Relaxed structures from a DFT study of these cases:
- C on Ga's site with added H near the interface of Si3N4 on the polar faces of GaN
- C on Ga's site near the interface of Si3N4 on the polar faces of GaN

They can include metastable forms and reference structures, such as a clean host or a free molecule. Learned potentials proposed many of the starting structures, and made any amorphous part.

A periodic cell (CGa74H21N146Si50, charge +2, net moment 1 μB), relaxed in r2SCAN:
292
Lattice="11.4786 0 0 -0.4415 11.4701 0 -0.2932 -0.2245 23.9293" pbc="T T T"
H 7.114 10.372 0.04
Ga 9.808 7.974 0.112
N -0.004 6.699 0.412
N 10.142 1.264 0.457
N 10.511 9.715 0.63
N 9.165 4.429 0.69
N 6.975 1.982 0.813
N 3.813 2.721 0.845
N 0.735 3.604 0.828
N 6.095 4.988 0.768
N 8.14 7.333 0.835
N 2.131 8.896 0.835
N 4.289 11.1 0.798
N 1.64 0.439 0.871
N 3.003 5.807 0.87
N 5.209 8.096 0.903
N 7.382 10.421 1.016
Ga 8.721 2.514 1.258
Ga 1.715 7.073 1.318
Ga 9.194 11.005 1.296
Ga 0.377 1.714 1.373
Ga 5.66 3.181 1.415
Ga 10.928 4.956 1.371
Ga 4.705 6.275 1.411
Ga 0.791 10.183 1.404
Ga 6.496 0.302 1.478
Ga 3.339 0.908 1.456
Ga 2.556 4.104 1.457
Ga 7.807 5.543 1.478
Ga 3.874 9.359 1.51
Ga 6.932 8.647 1.565
N 8.77 2.52 3.278
N 10.932 4.867 3.304
N 1.65 7.12 3.326
N 9.185 10.949 3.281
N 6.504 0.212 3.421
N 3.438 0.96 3.414
N 0.323 1.766 3.351
N 5.621 3.273 3.379
N 2.537 4.023 3.404
N 7.837 5.553 3.39
N 4.778 6.334 3.388
N 3.869 9.381 3.428
N 0.768 10.136 3.373
N 6.96 8.63 3.464
Ga 1.65 0.474 3.999
Ga 10.061 1.254 4.001
Ga 6.982 2.015 3.974
Ga 3.863 2.75 4.034
Ga 0.772 3.535 3.995
Ga 9.189 4.277 3.98
Ga 6.052 5.037 4.033
Ga 2.985 5.828 3.974
Ga -0.029 6.569 4.005
Ga 8.205 7.315 4.044
Ga 2.086 8.88 4.029
Ga 10.502 9.746 4
Ga 7.423 10.447 4.016
N 10.041 7.877 4.129
Ga 5.18 8.099 4.071
Ga 4.31 11.177 4.072
C 10.059 7.87 5.661
N 6.982 2.005 5.937
N 9.19 4.267 5.925
N 2.931 5.862 5.945
N 1.611 0.423 5.973
N 10.075 1.153 5.964
N 3.861 2.767 5.983
N 0.741 3.585 5.953
N 6.123 5.094 5.97
N -0.31 6.805 5.983
N 8.588 7.432 6.002
N 5.27 8.108 6
N 2.12 8.898 5.971
N 10.43 9.357 5.989
N 7.434 10.429 5.959
N 4.316 11.177 6.008
Ga 6.533 0.228 6.614
Ga 3.4 0.969 6.631
Ga 0.339 1.755 6.632
Ga 8.747 2.469 6.595
Ga 5.654 3.273 6.599
Ga 2.531 4.058 6.605
Ga 10.894 4.872 6.612
Ga 7.931 5.584 6.587
Ga 4.743 6.33 6.608
Ga 1.615 7.161 6.616
Ga 7.063 8.654 6.61
Ga 3.899 9.385 6.626
Ga 0.752 10.083 6.663
Ga 9.189 10.821 6.654
N 8.747 2.512 8.537
N 5.652 3.253 8.54
N 10.973 4.819 8.543
N 7.868 5.584 8.504
N 4.768 6.305 8.544
N 1.696 7.11 8.538
N 6.984 8.644 8.531
N 6.537 0.205 8.566
N 3.429 0.98 8.575
N 0.371 1.748 8.595
N 2.557 4.038 8.555
N 3.876 9.369 8.555
N 0.795 10.16 8.611
N 9.207 10.916 8.59
N 10.095 7.936 8.852
Ga 9.189 4.313 9.146
Ga 8.288 7.363 9.138
Ga 10.071 1.246 9.207
Ga 6.978 1.994 9.196
Ga 3.881 2.766 9.218
Ga 0.819 3.53 9.247
Ga 6.109 5.031 9.161
Ga 2.999 5.814 9.205
Ga -0.043 6.599 9.164
Ga 5.215 8.097 9.153
Ga 2.123 8.877 9.248
Ga 7.432 10.416 9.219
Ga 4.304 11.157 9.188
Ga 1.696 0.464 9.292
Ga 10.546 9.749 9.376
N 10.056 1.253 11.14
N 9.192 4.349 11.059
N 6.137 4.995 11.106
N 3.002 5.812 11.144
N -0.056 6.639 11.081
N 8.338 7.385 11.055
N 5.244 8.058 11.082
N 4.273 11.104 11.117
N 6.988 1.971 11.155
N 3.891 2.767 11.167
N 0.823 3.537 11.237
N 2.144 8.844 11.192
N 7.429 10.407 11.172
N 1.713 0.439 11.266
N 10.554 9.772 11.377
Ga 6.47 0.168 11.724
Ga 8.767 2.572 11.707
Ga 10.956 4.869 11.667
Ga 7.863 5.625 11.732
Ga 4.794 6.26 11.713
Ga 10.093 7.911 11.749
Ga 6.993 8.603 11.72
Ga 5.661 3.225 11.778
Ga 1.683 7.06 11.831
Ga 3.933 9.294 11.767
Ga 3.484 0.977 11.871
Ga 0.346 1.72 11.858
Ga 2.603 4.06 11.929
Ga 9.119 11.023 11.914
Ga 0.938 10.12 12.041
H 3.749 1.118 13.447
H 0.204 1.521 13.393
N 6.113 -0.005 13.554
N 8.948 2.948 13.557
N 10.801 5.194 13.591
N 8.088 5.773 13.642
N 5.021 6.098 13.604
N 10.007 7.815 13.64
N 6.994 8.282 13.601
N 1.416 7.121 13.747
N 2.971 4.262 13.798
N 4.071 8.678 13.75
N 9.038 -0.012 13.94
N 5.595 3.126 13.861
H -0.005 4.529 14.008
N 1.586 9.811 13.963
H 6.57 3.373 14.075
Si 9.157 4.568 14.091
H 4.275 9.614 14.138
Si 8.411 7.416 14.156
Si 5.506 7.604 14.201
Si -0.205 6.83 14.265
H 0.46 2.654 14.448
Si 4.577 4.638 14.356
Si 2.399 8.328 14.489
H 9.336 10.961 14.491
Si 5.616 1.324 14.586
Si 6.971 11.166 14.624
Si 8.846 1.711 14.72
N 0.569 3.391 15.151
N 7.27 1.364 15.292
Si 2.197 3.884 15.265
Si 0.91 10.593 15.252
N 1.536 0.8 15.504
N 10.684 10.637 15.675
N 3.394 2.717 15.849
N 9.22 4.32 15.757
N 4.678 0.441 15.91
N 10.11 1.827 15.914
N 5.711 7.637 15.911
N 8.484 7.852 15.862
N 6.609 10.165 15.936
N -0.367 6.773 16.011
N 4.741 4.809 16.089
Si 10.632 3.449 16.173
N 2.82 8.031 16.177
Si -0.086 0.797 16.279
Si 3.042 1.155 16.276
H 9.071 5.113 16.366
N 1.984 5.234 16.396
Si 7.053 8.579 16.444
Si 9.827 7.572 16.888
Si 4.391 7.912 16.904
N 1.307 10.021 16.894
Si 5.293 10.849 16.928
Si 4.572 3.314 16.981
H 6.456 2.034 17.081
Si 0.529 5.733 17.136
Si 3.478 5.365 17.201
Si -0.346 10.186 17.291
N 4.269 9.562 17.538
N -0.382 4.191 17.616
Si 2.533 9.164 17.596
N 5.726 2.333 17.734
H 6.826 6.009 17.804
N 2.623 1.312 17.927
N 10.329 8.9 17.936
N -0.127 0.301 18.006
N 9.417 6.415 18.074
N 4.093 6.674 18.101
N 6.882 0.089 18.205
N 3.528 3.972 18.2
N 7.098 8.753 18.161
H 2.054 0.581 18.326
H 8.771 2.114 18.64
N 0.633 6.726 18.571
Si 7.944 5.953 18.756
Si 2.708 2.691 18.927
Si 7.405 10.334 18.909
Si 10.082 3.863 19.048
N 9.659 2.184 19.133
Si 5.941 1.251 19.17
N 8.375 4.406 19.337
Si 10.598 6.485 19.343
N 2.136 8.834 19.334
Si 10.386 0.667 19.418
N 9.014 10.647 19.524
Si 10.151 9.28 19.633
Si 6.509 8.096 19.699
Si 4.298 6.244 19.817
Si 1.643 7.244 19.906
N 5.025 -0.111 19.992
N 1.336 2.99 19.959
N 3.856 2.255 20.11
N 10.949 4.96 20.078
N 5.45 4.875 20.175
N 2.589 5.827 20.249
N 7.503 6.824 20.217
N 9.927 7.746 20.293
N 4.915 7.897 20.281
N 6.431 2.451 20.392
Si 7.129 4.021 20.433
N 6.718 9.687 20.37
N 2.172 0.288 20.523
Si 1.167 4.62 20.574
N -0.001 9.858 20.62
Si 1.75 10.034 20.592
Si 3.808 0.706 20.807
Si 4.917 3.337 20.759
Si 4.809 9.694 20.833
N 11.008 0.922 21.148
Si 1.156 1.57 21.056
H -0.358 10.685 21.116
Si 8.707 7.306 21.379
N 0.749 7.344 21.515
H 0.21 8.212 21.491
N 3.17 9.845 21.703
Si 7.306 10.039 21.967
N 8.406 0.219 22.19
N 7.366 4.31 22.18
N 0.823 4.788 22.284
N 4.515 3.621 22.413
N 9.559 6.051 22.375
N 8.298 8.636 22.393
N 5.568 10.097 22.446
H 7.599 0.746 22.548
N 4.098 0.921 22.487
Si 9.822 1.254 22.5
N 10.117 3.035 22.518
N 1.679 2.269 22.551
H 5.492 6.119 22.565
Si -0.077 6.202 22.574
Si 8.959 4.374 22.847
Si 5.773 4.715 22.94
Si 0.392 3.339 23.033
Si 4.07 10.809 22.975
Si 3.431 2.388 23.05
H 10.361 9.869 23.617
H 1.904 8.697 23.743
H 7.41 7.077 23.837
H 4.943 7.938 23.812

A periodic cell (CGa74H21N146Si50, charge +3), relaxed in r2SCAN:
292
Lattice="11.4786 0 0 -0.4415 11.4701 0 -0.2932 -0.2245 23.9293" pbc="T T T"
H 7.314 10.233 0.06
N 10.166 1.212 0.465
N 0.046 6.612 0.541
N 9.186 4.393 0.703
N 7 1.951 0.806
N 3.849 2.695 0.85
N 0.774 3.548 0.841
N 6.153 4.969 0.786
N 10.547 9.618 0.807
N 4.306 11.078 0.79
N 1.688 0.408 0.917
N 3.073 5.759 0.908
N 5.29 8.072 0.926
N 2.173 8.851 0.855
N 8.315 7.343 0.951
N 7.435 10.379 1.052
Ga 8.745 2.483 1.263
Ga 10.149 7.813 1.341
Ga 6.539 0.255 1.445
Ga 0.395 1.673 1.378
Ga 5.705 3.159 1.424
Ga 10.959 4.853 1.424
Ga 4.788 6.254 1.427
Ga 1.783 7.024 1.368
Ga 0.833 10.148 1.437
Ga 9.248 10.951 1.354
Ga 3.393 0.887 1.479
Ga 2.586 4.048 1.478
Ga 7.867 5.557 1.5
Ga 3.931 9.326 1.506
Ga 7.024 8.593 1.617
N 0.361 1.713 3.35
N 8.805 2.482 3.283
N 10.982 4.795 3.331
N 1.722 7.064 3.337
N 10.15 7.797 3.302
N 6.533 0.185 3.404
N 3.466 0.927 3.428
N 5.668 3.259 3.385
N 2.582 3.986 3.412
N 7.913 5.574 3.444
N 4.834 6.301 3.39
N 3.922 9.347 3.426
N 0.781 10.081 3.431
N 9.237 10.891 3.357
N 7.045 8.585 3.534
Ga 1.671 0.418 4.013
Ga 10.099 1.212 4.001
Ga 7.018 1.985 3.964
Ga 3.912 2.719 4.038
Ga 0.814 3.483 4.004
Ga 9.235 4.246 3.986
Ga 6.13 5.029 4.038
Ga 3.044 5.785 3.993
Ga -0.014 6.551 4.045
Ga 2.135 8.829 4.028
Ga 10.501 9.547 4.013
Ga 7.448 10.428 4.022
Ga 8.446 7.357 4.068
Ga 5.243 8.065 4.066
Ga 4.346 11.143 4.065
N 7.01 1.991 5.935
N 9.241 4.263 5.935
N 3.078 5.776 5.949
N 0.04 6.469 5.919
N 1.636 0.359 5.986
N 10.097 1.178 5.967
N 3.913 2.719 5.986
N 0.832 3.44 5.954
N 6.193 5.075 5.98
N 5.257 8.085 6.001
N 2.13 8.841 5.972
N 7.424 10.441 5.973
N 4.329 11.146 6.006
N 8.655 7.543 6.125
N 10.348 9.319 6.122
Ga 6.523 0.236 6.614
Ga 3.42 0.936 6.626
Ga 0.382 1.692 6.642
Ga 8.764 2.484 6.59
Ga 5.688 3.257 6.595
Ga 2.585 4.005 6.595
Ga 11.021 4.774 6.557
Ga 7.976 5.557 6.602
Ga 4.811 6.29 6.615
Ga 1.714 7.037 6.563
Ga 6.969 8.698 6.617
Ga 3.888 9.36 6.618
Ga 0.789 10.042 6.67
Ga 9.142 10.93 6.658
C 9.745 8.207 6.764
N 9.965 7.996 8.148
N 8.745 2.5 8.537
N 5.655 3.245 8.543
N 10.974 4.787 8.517
N 7.871 5.568 8.508
N 1.706 7.098 8.511
N 6.958 8.651 8.531
N 6.524 0.207 8.569
N 3.424 0.965 8.579
N 0.375 1.726 8.608
N 2.567 4.018 8.554
N 4.776 6.293 8.556
N 3.873 9.361 8.553
N 0.798 10.136 8.609
N 9.179 10.932 8.585
Ga -0.065 6.595 9.005
Ga 9.199 4.296 9.124
Ga 8.281 7.36 9.067
Ga 10.074 1.252 9.213
Ga 6.978 1.989 9.195
Ga 3.885 2.751 9.214
Ga 0.828 3.517 9.237
Ga 6.108 5.018 9.162
Ga 2.997 5.795 9.191
Ga 5.2 8.085 9.153
Ga 2.127 8.852 9.228
Ga 7.408 10.419 9.214
Ga 4.297 11.146 9.184
Ga 1.694 0.449 9.296
Ga 10.523 9.731 9.255
N -0.105 6.679 10.945
N 9.184 4.347 11.039
N 8.35 7.4 10.974
N 10.052 1.254 11.143
N 6.13 4.997 11.108
N 2.985 5.81 11.141
N 5.232 8.052 11.081
N 4.261 11.101 11.117
N 6.981 1.969 11.158
N 3.885 2.764 11.175
N 0.814 3.547 11.233
N 2.137 8.842 11.174
N 7.413 10.405 11.163
N 1.7 0.438 11.271
N 10.532 9.747 11.268
Ga 10.943 4.899 11.604
Ga 6.459 0.166 11.717
Ga 8.761 2.574 11.699
Ga 7.866 5.639 11.687
Ga 4.78 6.258 11.701
Ga 10.076 7.915 11.71
Ga 6.989 8.595 11.687
Ga 5.659 3.226 11.77
Ga 1.642 7.064 11.769
Ga 3.922 9.292 11.754
Ga 3.475 0.97 11.872
Ga 0.337 1.73 11.859
Ga 2.593 4.058 11.909
Ga 9.109 11.014 11.868
Ga 0.916 10.112 11.993
H 3.748 1.124 13.45
H 0.205 1.544 13.397
N 6.102 -0.007 13.548
N 8.936 2.959 13.546
N 10.787 5.218 13.544
N 8.078 5.791 13.604
N 5.002 6.103 13.602
N 9.991 7.83 13.606
N 6.977 8.285 13.576
N 1.394 7.116 13.707
N 4.049 8.683 13.738
N 2.966 4.271 13.812
N 9.03 -0.008 13.923
N 5.582 3.133 13.875
H -0.018 4.55 13.949
N 1.541 9.801 13.947
H 6.56 3.378 14.081
Si 9.146 4.583 14.059
Si 8.394 7.429 14.139
H 4.252 9.62 14.125
Si -0.229 6.841 14.249
Si 5.49 7.619 14.188
H 0.442 2.682 14.439
Si 4.584 4.645 14.367
Si 2.374 8.331 14.46
H 9.329 10.966 14.476
Si 5.617 1.327 14.569
Si 6.967 11.166 14.611
Si 8.839 1.716 14.702
N 0.539 3.426 15.137
Si 0.878 10.592 15.244
N 7.263 1.366 15.277
Si 2.152 3.928 15.28
N 1.515 0.801 15.497
N 9.205 4.352 15.728
N 10.656 10.647 15.675
N 8.467 7.857 15.847
N 4.657 0.477 15.897
N 10.095 1.846 15.904
N 3.335 2.759 15.864
N 5.692 7.645 15.899
N 6.586 10.168 15.922
N -0.388 6.793 16.003
N 4.723 4.827 16.097
Si 10.602 3.472 16.164
N 2.802 8.033 16.157
Si -0.113 0.807 16.279
Si 3.013 1.171 16.264
H 9.032 5.137 16.342
N 1.957 5.268 16.407
Si 7.038 8.583 16.44
Si 9.802 7.584 16.893
Si 4.375 7.92 16.894
N 1.276 10.017 16.883
Si 5.275 10.869 16.909
Si 4.547 3.339 16.985
H 6.435 2.06 17.078
Si 3.455 5.395 17.21
Si 0.489 5.758 17.15
Si -0.375 10.196 17.294
N 4.231 9.58 17.503
N 11.07 4.211 17.609
Si 2.496 9.161 17.597
N 5.685 2.336 17.72
H 6.81 6.035 17.841
N 2.594 1.344 17.919
N 10.296 8.911 17.94
N -0.143 0.314 18.004
N 9.401 6.436 18.093
N 4.067 6.699 18.103
N 6.846 0.108 18.173
N 3.497 3.992 18.198
N 7.081 8.76 18.153
H 1.998 0.621 18.297
N 0.602 6.745 18.588
H 8.744 2.132 18.664
Si 7.931 5.98 18.792
Si 2.673 2.713 18.942
Si 7.371 10.353 18.885
N 9.648 2.199 19.127
Si 10.066 3.876 19.051
Si 5.906 1.254 19.161
N 8.364 4.42 19.342
N 2.11 8.84 19.33
Si 10.365 0.679 19.423
Si 10.569 6.505 19.378
N 8.978 10.668 19.505
Si 10.105 9.296 19.639
Si 6.507 8.121 19.72
Si 4.282 6.273 19.83
Si 1.609 7.258 19.935
N 4.981 -0.087 19.961
N 1.308 3.012 19.976
N 3.83 2.283 20.113
N 10.944 4.969 20.076
N 5.432 4.894 20.166
N 2.569 5.851 20.27
N 7.511 6.858 20.25
N 9.889 7.766 20.327
N 4.9 7.914 20.275
N 6.647 9.745 20.326
N 6.404 2.468 20.359
Si 7.129 4.027 20.443
N 2.145 0.306 20.5
Si 1.14 4.641 20.618
N -0.029 9.872 20.6
Si 1.72 10.051 20.582
Si 3.777 0.723 20.8
Si 4.899 3.36 20.763
Si 4.784 9.717 20.816
N 10.99 0.919 21.143
Si 1.131 1.578 21.061
H -0.394 10.676 21.131
N 0.686 7.349 21.546
Si 8.69 7.358 21.496
H 0.165 8.226 21.525
N 3.134 9.859 21.681
Si 7.257 10.084 21.931
N 8.362 0.271 22.168
N 7.369 4.285 22.181
N 0.785 4.811 22.328
N 8.197 8.73 22.344
N 4.525 3.62 22.425
N 9.55 6.009 22.37
N 5.528 10.127 22.416
H 7.569 0.805 22.544
N 4.08 0.92 22.476
Si 9.805 1.239 22.512
N 10.125 3.016 22.537
N 1.679 2.271 22.551
H 5.498 6.102 22.582
Si -0.162 6.218 22.652
Si 8.971 4.378 22.854
Si 0.385 3.331 23.049
Si 5.801 4.706 22.962
Si 4.051 10.809 22.968
Si 3.438 2.385 23.057
H 10.195 9.398 23.714
H 5.064 7.916 23.837
H 1.925 8.655 23.761
H 7.942 7.276 23.871

A periodic cell (CGa74H21N146Si50, charge +3), relaxed in r2SCAN:
292
Lattice="11.4786 0 0 -0.4415 11.4701 0 -0.2932 -0.2245 23.9293" pbc="T T T"
H 7.111 10.374 0.041
Ga 9.808 7.978 0.122
N -0.006 6.701 0.411
N 10.142 1.264 0.457
N 10.512 9.721 0.628
N 9.163 4.428 0.689
N 6.972 1.982 0.807
N 3.814 2.723 0.847
N 0.733 3.606 0.829
N 6.092 4.988 0.768
N 8.14 7.333 0.835
N 2.131 8.898 0.832
N 4.287 11.102 0.8
N 1.641 0.448 0.894
N 2.999 5.808 0.889
N 5.207 8.097 0.902
N 7.382 10.422 1.015
Ga 8.717 2.515 1.265
Ga 1.706 7.081 1.325
Ga 9.192 11.006 1.301
Ga 0.366 1.724 1.384
Ga 5.663 3.182 1.423
Ga 10.923 4.956 1.377
Ga 4.713 6.279 1.417
Ga 0.79 10.178 1.404
Ga 6.499 0.303 1.485
Ga 3.35 0.913 1.469
Ga 2.551 4.096 1.466
Ga 7.807 5.544 1.481
Ga 3.875 9.359 1.515
Ga 6.931 8.648 1.568
N 8.77 2.521 3.279
N 10.932 4.867 3.305
N 1.651 7.119 3.323
N 9.185 10.952 3.28
N 6.504 0.213 3.424
N 3.438 0.962 3.418
N 0.323 1.767 3.353
N 5.621 3.273 3.382
N 2.537 4.026 3.407
N 7.836 5.553 3.389
N 4.776 6.333 3.388
N 3.869 9.382 3.43
N 0.77 10.141 3.369
N 6.958 8.631 3.463
Ga 1.649 0.475 4.009
Ga 10.059 1.254 4.006
Ga 6.983 2.016 3.982
Ga 3.865 2.753 4.042
Ga 0.769 3.538 4.003
Ga 9.188 4.279 3.985
Ga 6.054 5.038 4.038
Ga 2.985 5.83 3.985
Ga -0.031 6.569 4.006
Ga 8.207 7.316 4.044
Ga 2.086 8.882 4.032
Ga 10.502 9.747 3.999
Ga 7.424 10.446 4.02
N 10.043 7.878 4.123
Ga 5.182 8.1 4.075
Ga 4.311 11.177 4.078
C 10.061 7.871 5.663
N 6.984 2.005 5.941
N 9.191 4.269 5.928
N 1.611 0.424 5.977
N 10.076 1.155 5.965
N 3.861 2.768 5.988
N 0.742 3.587 5.958
N 6.125 5.096 5.974
N 2.93 5.863 5.95
N -0.307 6.805 5.976
N 8.59 7.433 5.995
N 5.272 8.108 6.003
N 2.118 8.897 5.972
N 10.434 9.362 5.98
N 7.435 10.428 5.96
N 4.316 11.177 6.012
Ga 6.536 0.226 6.615
Ga 3.4 0.969 6.634
Ga 0.339 1.755 6.636
Ga 8.749 2.471 6.598
Ga 5.656 3.275 6.603
Ga 2.531 4.06 6.609
Ga 10.895 4.878 6.618
Ga 7.935 5.59 6.592
Ga 4.743 6.331 6.612
Ga 1.608 7.162 6.624
Ga 7.07 8.651 6.614
Ga 3.9 9.383 6.627
Ga 0.749 10.081 6.668
Ga 9.192 10.819 6.655
N 8.75 2.511 8.54
N 5.654 3.254 8.546
N 10.976 4.823 8.549
N 7.872 5.589 8.509
N 4.768 6.304 8.55
N 1.695 7.107 8.546
N 6.99 8.64 8.535
N 6.539 0.204 8.568
N 3.43 0.982 8.581
N 0.375 1.75 8.6
N 2.56 4.038 8.562
N 3.88 9.367 8.558
N 0.799 10.164 8.615
N 9.211 10.919 8.589
N 10.101 7.941 8.803
Ga 9.192 4.315 9.14
Ga 8.337 7.377 9.127
Ga 5.226 8.095 9.148
Ga 10.076 1.241 9.205
Ga 6.983 1.992 9.19
Ga 3.883 2.767 9.213
Ga 0.817 3.535 9.243
Ga 6.116 5.036 9.153
Ga 2.996 5.817 9.202
Ga -0.075 6.632 9.155
Ga 2.122 8.876 9.241
Ga 7.438 10.411 9.209
Ga 4.306 11.155 9.18
Ga 1.694 0.463 9.292
Ga 10.537 9.701 9.34
N 10.061 1.253 11.142
N 9.194 4.345 11.061
N 6.14 4.992 11.107
N -0.044 6.628 11.088
N 8.327 7.377 11.063
N 5.244 8.055 11.084
N 4.276 11.102 11.116
N 6.991 1.966 11.156
N 3.894 2.765 11.175
N 0.828 3.534 11.244
N 3.01 5.809 11.155
N 2.144 8.841 11.193
N 7.435 10.402 11.166
N 1.72 0.44 11.278
N 10.556 9.768 11.378
Ga 6.479 0.159 11.709
Ga 8.77 2.568 11.702
Ga 10.959 4.867 11.658
Ga 7.866 5.623 11.714
Ga 4.804 6.259 11.702
Ga 10.093 7.905 11.712
Ga 6.995 8.602 11.712
Ga 5.67 3.222 11.763
Ga 1.683 7.058 11.82
Ga 3.933 9.292 11.752
Ga 3.494 0.971 11.863
Ga 0.347 1.718 11.86
Ga 2.606 4.056 11.908
Ga 9.128 11.015 11.895
Ga 0.928 10.117 12.022
H 0.201 1.538 13.4
N 6.119 -0.031 13.543
H 3.815 1.133 13.451
N 8.935 2.951 13.558
N 10.793 5.195 13.589
N 8.086 5.784 13.638
N 5.034 6.091 13.609
N 10.003 7.804 13.624
N 6.988 8.293 13.604
N 2.99 4.265 13.818
N 1.423 7.106 13.751
N 4.068 8.668 13.752
N 9.039 -0.012 13.938
N 5.6 3.122 13.867
H -0.016 4.528 14.001
N 1.577 9.793 13.966
H 6.581 3.353 14.073
Si 9.153 4.567 14.09
H 4.274 9.608 14.129
Si 8.406 7.433 14.154
Si 5.507 7.613 14.202
Si -0.21 6.824 14.262
H 0.462 2.666 14.444
Si 4.615 4.629 14.37
Si 2.401 8.325 14.484
H 9.34 10.961 14.482
Si 5.612 1.305 14.552
Si 6.975 11.153 14.616
Si 8.84 1.704 14.711
N 0.562 3.402 15.152
N 7.26 1.353 15.276
Si 2.176 3.912 15.287
Si 0.902 10.583 15.252
N 1.533 0.793 15.495
N 10.679 10.634 15.676
N 9.211 4.327 15.758
N 4.672 0.452 15.897
N 10.105 1.831 15.909
N 3.363 2.741 15.861
N 5.711 7.634 15.913
N 8.484 7.86 15.86
N 6.604 10.164 15.936
N -0.367 6.778 16.01
N 4.754 4.806 16.1
Si 10.62 3.452 16.173
N 2.824 8.03 16.18
Si -0.096 0.796 16.273
Si 3.037 1.152 16.258
H 9.068 5.125 16.364
N 1.987 5.254 16.407
Si 7.052 8.58 16.447
Si 9.825 7.576 16.89
Si 4.396 7.911 16.91
N 1.301 10.018 16.894
Si 5.299 10.862 16.923
Si 4.578 3.318 16.987
H 6.451 2.023 17.077
Si 0.519 5.742 17.143
Si 3.485 5.372 17.213
Si -0.352 10.188 17.293
N 4.257 9.572 17.521
N -0.382 4.195 17.614
Si 2.522 9.164 17.607
N 5.712 2.312 17.726
H 6.829 6.01 17.803
N 2.616 1.317 17.912
N 10.324 8.902 17.938
N -0.124 0.305 18.004
N 9.418 6.417 18.076
N 4.099 6.678 18.107
N 6.874 0.089 18.206
N 3.524 3.969 18.196
N 7.089 8.754 18.163
H 1.986 0.612 18.271
N 0.631 6.733 18.574
H 8.763 2.118 18.655
Si 7.945 5.954 18.758
Si 2.709 2.685 18.931
Si 7.401 10.334 18.913
Si 10.082 3.865 19.05
N 9.661 2.187 19.13
Si 5.929 1.243 19.18
N 8.378 4.407 19.338
Si 10.597 6.488 19.349
N 2.139 8.833 19.336
Si 10.384 0.669 19.42
N 9.012 10.65 19.52
Si 10.147 9.281 19.637
Si 6.511 8.096 19.706
Si 4.302 6.247 19.828
Si 1.642 7.243 19.912
N 5.022 -0.122 19.994
N 1.346 2.989 19.966
N 3.878 2.24 20.087
N 10.957 4.959 20.076
N 5.448 4.872 20.168
N 2.591 5.825 20.245
N 7.503 6.822 20.219
N 9.924 7.747 20.297
N 4.915 7.898 20.285
N 6.435 2.452 20.383
Si 7.133 4.022 20.436
N 6.719 9.686 20.374
N 2.171 0.29 20.514
Si 1.17 4.62 20.579
N -0.001 9.859 20.617
Si 1.748 10.036 20.593
Si 3.806 0.698 20.808
Si 4.92 3.334 20.757
Si 4.808 9.689 20.843
N 11.006 0.92 21.146
Si 1.152 1.565 21.06
H -0.359 10.686 21.113
Si 8.706 7.303 21.386
N 0.748 7.341 21.514
H 0.21 8.209 21.491
N 3.166 9.847 21.703
Si 7.307 10.039 21.973
N 8.404 0.219 22.193
N 7.364 4.308 22.179
N 0.827 4.786 22.287
N 4.51 3.618 22.407
N 9.56 6.044 22.37
N 8.298 8.635 22.396
N 5.565 10.095 22.448
N 4.095 0.92 22.485
Si 9.818 1.253 22.506
N 10.116 3.035 22.516
H 7.599 0.743 22.564
N 1.675 2.261 22.555
H 5.485 6.113 22.559
Si -0.08 6.2 22.577
Si 8.958 4.372 22.849
Si 5.771 4.712 22.943
Si 0.387 3.337 23.036
Si 4.07 10.81 22.982
Si 3.43 2.385 23.055
H 10.355 9.871 23.613
H 1.906 8.696 23.741
H 7.411 7.078 23.836
H 4.942 7.939 23.812
